crystal & symmetry & system & theory & remark & result \\
\hline
the gas-phase ion-pair formation e⁻ + ZrCl(OMe)2 → ZrCl(OMe)⁺ + OCH3⁻ + e⁻ & - & - & CCSD(T)//ωB97X-D3(BJ) & not checked against measurements & thermochemical threshold energy at 0 K 10.27 eV \\
the reaction CH3CHCH* → CH2CHCH* + H* on N/Ti-terminated TiN(100) & - & - & harmonic transition-state theory on optB88-vdW//rev-vdW-DF2 & the same calculation in rev-vdW-DF2 missed its lab check on barriers & log10 of the forward rate constant in s⁻¹ (200 °C) -1.6; log10 of the forward rate constant in s⁻¹ (300 °C) 0.7; log10 of the forward rate constant in s⁻¹ (400 °C) 2.4; log10 of the backward rate constant in s⁻¹ (300 °C, per site at unit coverages) 7.8 \\
Σ7 (321)[-111] symmetric tilt grain boundary in diamond-cubic Si & - & - & r2SCAN & - & radius of the largest interstitial hole, to the nearest nucleus 2.76 Å \\
Ga/Nb-substituted BaTiO₃ in the perovskite structure (1 Ti-site Ga and 1 Ti-site Nb per 8 f.u.) & - & minimum-energy configuration among those sampled, fully optimized, Cm symmetry, a ≤ b ≤ c in pseudocubic notation & r2SCAN+rVV10 & this method missed its lab check; the cell is polar, so this may be a frozen ferroelectric's response & soft-mode frequency along a 121 cm-1; soft-mode frequency along b 121 cm-1; soft-mode frequency along c 175 cm-1; soft-mode share of the ionic permittivity along a 0.12; soft-mode share of the ionic permittivity along b 0.12; soft-mode share of the ionic permittivity along c 0.24 \\
gaseous S(OH)(OiPr) & - & name: hydroxo(isopropoxo)sulfur & B2GP-PLYP-D3(BJ)//ωB97X-D3(BJ) & not checked against measurements & vertical ionization energy 8.67 eV; adiabatic ionization energy 8.03 eV; adiabatic electron affinity (the anion is rearranged) 1.28 eV; anion vertical detachment energy (the anion is rearranged) 2.02 eV \\
supported Al_2 cluster on 1L PtSe₂ (1T polytype) & - & lowest-lying isomer found, unreacted with the support & HSE06+D3(BJ)//r2SCAN+rVV10 & the same calculation in r2SCAN+rVV10 missed its lab check; rests on an intact structure that is metastable against reacting with the surface & binding energy per atom against isolated adatoms (positive if bound) 0.19 eV; energy to detach one atom as an isolated adatom 0.38 eV; binding energy per atom against free atoms (positive if bound) 2.14 eV \\
the reaction Mo(NH2)Cp2* → MoCp2(NH)* + H* on Mo/N-terminated β-Mo2N(001) & - & - & harmonic transition-state theory on r2SCAN+rVV10//rev-vdW-DF2 & the same calculation in rev-vdW-DF2 missed its lab check on barriers & log10 of the forward rate constant in s⁻¹ (200 °C) 2.0; log10 of the forward rate constant in s⁻¹ (300 °C) 3.9; log10 of the forward rate constant in s⁻¹ (400 °C) 5.3 \\
LiMg2Tl & Fm-3m & r2SCAN structure & r2SCAN & the lattice has imaginary phonons at 295 K in one or more functionals & mean Fermi velocity 8.13 ×10⁵ m/s \\
Σ3 (22-1)/(001)[1-10] asymmetric tilt grain boundary in L12 Al3Sc & - & - & PBEsol & not checked against measurements & work of separation 2.29 J/m² \\
the gas-phase dissociative ionization e⁻ + SnMeBr2 → SnMeBr⁺ + Br + 2 e⁻ & - & - & ωB97M-V//ωB97X-D3(BJ) & not checked against measurements & thermochemical threshold energy at 0 K 10.37 eV \\
interstitial O in amorphous InGaZnO4 of low density (5.53 g/cm³) & - & at a site where it rests at charge 0 as a peroxide ion, with O bonded to Zn at 1.89 Å, In at 2.10 Å, and O bonded to Ga at 1.88 Å, Zn at 2.13 Å & HSE06 & a learned potential made the glass; not checked against measurements, and a related check on crystals missed; one site in one model; includes a lasting rearrangement of the glass & transition level above valence band (0/-2) 1.55 eV \\
monoclinic HfO2 & P21/c & F on O's site next to a vacancy of O, in its lowest form at each charge & DD-r2SCAN & the pair may not be bound; not checked against measurements & relaxation volume (charge +2, Fermi level at the valence band top) -2.3 Å³; relaxation volume (charge +2, Fermi level at the conduction band bottom) 0.2 Å³ \\